Computed values

Mg2PdAu3Zn10 (Cm)
functional: r2SCAN
remark: doubtful
ΔH_mix relative to MgPd2Zn5 (Immm) and MgAu2Zn5 (Immm): 4.462 meV per atom

Ge2 La1 Pt1 Rh1, thin (100)-oriented layer, ca. 8 Å thick, in the ordered crystal's own setting
functional: HSE06
N(E) within ~0.2 eV of E_F: 0.485 states/eV per atom

Cd1 Rb1 Se2 Tl1 (C2/m), Cl on the Se site (3-fold site), 1 out of 12
functional: PET-OMat-S (machine-learned potential)
energy of substitution: -0.87 eV

Hf1 Si1 W1 (Pnma)
functional: vdW-DF3-opt2
N(E) within ~0.4 eV of E_F: 0.403 states/eV per atom

Al2 Se3 Te1 Zn1 (P1), Ag on the Zn site, 1 out of 5
functional: r2SCAN
energy of substitution: 1.86 eV

N1 Sc3 Si1 (P4/mbm)
functional: BEEF-vdW
N(E) within ~0.2 eV of E_F: 0.861 states/eV per atom

Rh7 V3(100) surface (C2/m), thickness t = 13.3 Å
functional: HSEsol
remark: doubtful: it includes the strain energy of another functional's geometry
γ_surf: 2.95 J m⁻²

bismuth metasilicate (Cmc2_1)
functional: AM05
hole effective mass (harmonic mean over directions): 1.295 m_0

FeAl2 (Fddd), Mn substituting for Fe, 1 in 16
functional: PBEsol+DMFT
long-time d-shell moment in the paramagnet (maximum over sites): 0.659 μ_B
largest instantaneous d-shell magnetic moment: 2.039 μ_B

Al1 C1 Ta1 Ti1 (P-6m2)
functional: r2SCAN
a-axis lattice constant: 3.055 Å
c: 13.85 Å

Sc3SeS2 (Immm), (100) surface, 3.7 Å film
functional: r2SCAN
calculated electronic band gap: 0.00 eV

Fe2 Ga2 S5 (P-3m1), two-dimensional crystal, 2-layer slab
functional: LDA
remark: not the ground state
N(E) within ~0.2 eV of E_F: 0.914 states/eV per atom
near-E_F spin polarization: -64.11 %
largest local spin magnetic moment μ_spin: 3.050 μ_B

Co1 Ga2 Ti1(001) surface (Cmcm), thickness t = 6.2 Å
functional: LDA
work function Φ: 4.33 eV

alpha-stannous oxide
functional: AM05
N(E) within ~0.4 eV of E_F: 0.058 states/eV per atom

RhNi3Se8 (P-3m1)
functional: rVV10
stiffness matrix element C33: 64.86 GPa
stiffness matrix element C44: 13.50 GPa
Poisson's ratio (Voigt–Reuss–Hill average): 0.317

Ac2 Cu2 O5(110) surface (C2/m), thickness t = 7.8 Å
functional: HSE06
valence band maximum below the vacuum level: 4.11 eV

LiFeSi2O6 (C2/c), (001) surface, 9.9 Å film
functional: HLE16
remark: not the ground state
work function Φ: 7.75 eV

Ga1 Pt2 Zr2 (C2/c)
functional: r2SCAN
cell volume per atom: 18.0 Å³/atom

SrSnF6 (Fm-3m), (001) surface, 8.7 Å film
functional: LDA
conduction band minimum below the vacuum level: 4.22 eV

Nb6Mo5Ge (Immm), (001) surface, 6.8 Å film
functional: r2SCAN
avg. NN distance r_NN: 2.719 Å
film thickness t from the outermost nuclear positions: 4.524 Å
minimum atomic pair distance r_min: 2.648 Å

Mo3 Rb1 S3 (P6_3/m)
functional: r2SCAN+SOC
calculated HOMO-LUMO gap: 0.000 eV

Ga1 Pt1 Zr4(100) surface (I422), thickness t = 6.7 Å
functional: HSE06
remark: doubtful: it includes the strain energy of another functional's geometry
γ_surf: 1.90 J m⁻²

Ba1 Ca2 Mg9 (R-3m), Ti on the Ca site, 25% Ti doping
functional: r2SCAN
N(E) within ~0.4 eV of E_F: 0.642 states/eV per atom
near-E_F spin polarization: 9.72 %
net spin magnetic moment per cell: 3.289 μ_B
largest local spin magnetic moment μ_spin: 1.714 μ_B

As2 Ga7 Sb5 (Cm), neutral Sb-on-Ga antisite (site 6 of 7), 42-atom supercell, elemental reference states
functional: MACE-MPA-0 (machine-learned potential)
defect formation enthalpy ΔH_f: 0.98 eV